r2SCAN ΔSCF on r2SCAN+rVV10 geometries run on α-cristobalite SiO2(101) with 4.9 single silanols per nm², surface O atom (bonded to Si, and to Sb of the adsorbate; 0.4 Å below the adsorbate-free surface's top heavy atom) beside the adsorbed product of the step O-SbBr2* + H2O → O-SbBr(OH)* + HBr (earlier: SbBr3 binds at O-H and loses Br as HBr), coverage 0.61 per nm² (remark: its lab check passed, but had no case like this; the product may have lower forms; less sure, as electrons probably drifted into a level that the hole pulls down) finished: core-level O 1s binding energy (from the vacuum level of the adsorbate-free surface, calibrated to one measured line) = 537.44 eV, core-level O 1s binding-energy shift (relative to the substrate's own line) = -0.53 eV, final-state (screening) part of the O 1s shift (relative to the substrate's own line) = -0.66 eV